DFT results

HSE gives a C dopant on an O site neighboring a B dopant on a Si site in alpha-quartz SiO2 (charge 0, spin 1/2, about C1 symmetry, nucleus: O with 2 Si at 1.61 to 1.63 Å, 2.93 Å from the atom with the most spin) a ¹⁷O A-tensor eigenvalue of smallest magnitude of -8.41 MHz, a principal component of A(¹⁷O) with the second-largest magnitude of -8.60 MHz, a principal component of A(¹⁷O) with the largest absolute value of -13.6 MHz and a core-polarization contribution to the ¹⁷O isotropic hyperfine coupling constant of 1.00 MHz.
r2SCAN-D4//ωB97X-D3(BJ) gives the Cl⁻ + Ga(OH2)⁺ ion-pair channel of gas-phase GaCl(OH2) under electron impact (remark: not checked against measurements) a thermochemical threshold E_th(0 K) of 6.58 eV.
r2SCAN+rVV10 gives H2S adsorbed on silicon (100)-(2×1) terminated with one F per dimer atom (molecular adsorbate, areal density 0.85 nm⁻²) a sum of the net atomic Bader charges over the adsorbate of 0.07 e and a vacuum level shift upon adsorption of -0.34 eV.
r2SCAN on r2SCAN+rVV10 geometries predicts that a Co atom (in C6H5CoO; bonded to 6 C, and to 3 Ru of the surface) of reacted CoCp(CO)2 (split into C6H5CoO (on Ru) and CO (on Ru)) on adsorbate-free Ru(0001) (θ = 0.99 nm⁻²) (remark: other products may be lower) has a ground-state partial charge on Co from Bader analysis of 0.45 e, a final-state Bader charge of Co, including the core-hole charge of 0.32 e and a number of electrons gained by the adsorbate on core-hole formation from Bader analysis, which overestimates the charge transfer of 1.02.
HSE gives Ag on Ti's site in rutile TiO2 (P42/mnm) (net spin 0 μB at charge -1 and 1 μB at charge -2, in a metastable form at charge -2) (remark: the spin is unsure; a lower electronic state was found; depends on the cell's size; such values missed their lab check) a 0 K emission peak width (FWHM) for capture of a CBM electron by the -1 charge state of 0.54 eV.
RPBE-D3//r2SCAN+rVV10 predicts that TiCl4 adsorbed on bare α-Al2O3(1-102) (coverage 0.82 per nm², intact) (remark: not checked against measurements) has an adsorption energy, negative when adsorption is favourable of -2.56 eV.
LAK on r2SCAN geometries predicts that an O atom (bonded to 3 In; 2.85 Å from the defect) at an O vacancy holding one H (charge +1; as H on metal; the missing O was bonded to 3 In; nearest metals In at 2.0 Å, In at 2.2 Å, In at 2.5 Å, In at 3.2 Å and In at 3.7 Å) in amorphous form of In2O3 (remark: such values missed their lab check; a learned potential made the glass) has a ¹⁷O QCC (C_Q) of 3.91 MHz.
r2SCAN ΔSCF gives a N-site vacancy in wurtzite GaN (P63mc, No. 186) (charge +1, atom: Ga with 3 N at 1.93 to 1.94 Å, 1.9 Å from the defect) (remark: such values missed their lab check, which had only other elements) a Ga 2p core-level shift (CLS) referenced to the ideal bulk crystal of 0.62 eV, a Ga 2p initial-state CLS vs. defect-free bulk of 0.98 eV and a core-hole screening component of the gallium 2p XPS chemical shift vs. the defect-free crystal of -0.36 eV.
GGA-PBEsol predicts that non-polar orthorhombic (Pbcn) Hf0.5Zr0.5O2 with Ta on 6.25% of the cation sites and N on 3.12% of the anion sites (stress-free, one quasi-random Hf15Zr15Ta2O62N2 cell) (remark: not checked against measurements) has a shortest lattice parameter of the pseudocubic cell of 4.937 Å, an intermediate pseudocubic lattice parameter of 5.188 Å and a long-axis lattice parameter of the pseudocubic cell of 5.693 Å.
rev-vdW-DF2//r2SCAN+rVV10 predicts that the reaction HCl(g) → HCl(surface, split or whole) on hydroxyl-terminated monoclinic HfO2(001) with 7.6 bridging OH/nm², loaded with 0.9 HCl/nm² (1.05 nm² surface cell) (remark: not checked against measurements) has a mean ΔE_rxn from zero up to this coverage of -1.43 eV.
r2SCAN-D4//PBE0-D3(BJ) predicts that the gas-phase reaction ZrMe4 → ZrMe3 + Me (remark: not checked against measurements) has a reaction enthalpy for bond cleavage at 298 K of 292.3 kJ/mol.
r²SCAN gives an O atom (bonded to 1 In, 1 Ga and 1 Zn; 3.26 Å from the defect) at interstitial H (charge -1; as H on metal; nearest metals Zn at 1.7 Å, In at 1.8 Å, Ga at 3.0 Å, Zn at 3.0 Å and Ga at 3.5 Å) in amorphous InGaZnO4 (cooled at 270 K/ps) (remark: such values missed their lab check; a learned potential made the glass; usually not the lowest form at this charge) a ¹⁷O QCC (C_Q) of 5.60 MHz and an EFG asymmetry parameter η of 0.55.
scalar-relativistic r2SCAN gives an isolated system of one neutral manganese atom and one neutral iodine atom (lowest state found, E_int/V_nn, with V_nn the nuclear repulsion energy) (remark: not checked against measurements) an interatomic screening function at 2.2 Å separation of -0.000244.
r2SCAN+rVV10 predicts that the reaction H2O(g) → OH* + H* (dissociative adsorption) at the two atoms of one dimer (bare Ge and bare Ge) on clean Ge(001)-2×1 (2.56 nm² cell) has a ΔZPE‡ (transition state minus adsorbed state) of -0.16 eV, a difference in zero-point energy between the transition state and the separated reactants of -0.07 eV, a zero-point vibrational contribution to ΔE_ads in the pre-reaction state of 0.09 eV and a zero-point vibrational contribution to the energy of reaction, with the separated reactants as the zero of energy and the product as the final state of -0.01 eV.
r2SCAN+rVV10 predicts that tetragonal (P42/nmc) HfO2 with Al on 6.25% of the cation sites and compensating vacancies on 1.56% of the O sites (clamped to the polar phase's (111) plane at -1% biaxial strain, in its own lowest orientation, one quasi-random Hf30Al2O63 cell) (remark: the tetragonal cell is distorted, and is tetragonal only on average) has a mean q_B(Al) of 2.58 e, a mean q_B(Hf) of 2.73 e and a mean q_B(O) of -1.38 e.
rev-vdW-DF2 gives the elementary step acacH* → acac* + H* on the (110) surface of molybdenum (Hacac: acetylacetone (enol), acac: acetylacetonate) a r(O···H) of the scissile bond in the transition structure of 1.24 Å, a rigid-slab imaginary frequency at the first-order saddle point, given as a positive number of 1233 cm⁻¹, a net charge on the adsorbate at the saddle point (Bader partitioning) of -1.50 e and a ΔE_ZPE‡ for the forward reaction of -0.15 eV.